Simulation summary

Mn4 Ni1 Te2 (space group I4/mcm) was studied in DFT (r2SCAN), where its area-weighted mean surface energy from the Wulff construction equals 0.31 J m-2, its surface area fraction of the dominant form on the equilibrium crystal shape equals 86 %, its flatness of the crystal's equilibrium form equals 1, its elongation of the equilibrium morphology equals 3.15 and its formation energy of a 5 nm nanoparticle equals -0.219 eV/atom. Within r2SCAN+rVV10, Ge4 Ir4 K1 Na1 Zn2 (space group Pmma) is found to have an area-weighted mean surface energy from the Wulff construction of 0.47 J m-2, a surface area fraction of the dominant form on the equilibrium crystal shape of 71 %, a flatness of the crystal's equilibrium form of 5.8, an elongation of the equilibrium morphology of 1.01, a particle sphericity from the Wulff construction of 0.59 and a formation energy of a 5 nm nanoparticle of -0.189 eV/atom.